Computed values

DFT (PBE) gives tetragonal BaSrTi2O6 (barium strontium titanium oxide) (#107) a formation energy of -3.1 eV per atom. DFT-LDA predicts that Zr2CSn MAX phase (#194) has a density of states within about 0.4 eV of the Fermi level of 0.391 states/eV per atom.